orthorhombic Ge5 La5 Si2 in Cmcm by r2SCAN, from the optical spectrum → Drude plasma frequency 2.36 eV
CrB-type PrNi by r2SCAN, from the optical spectrum → Drude plasma frequency 4.40 eV